First-principles data

Crystal; Symmetry; Functional; Average DOS within approximately ±0.2 eV of the Fermi level [states/eV per atom]
trigonal W2MoSi2C5; P3m1, no. 156; HSE12; 0.271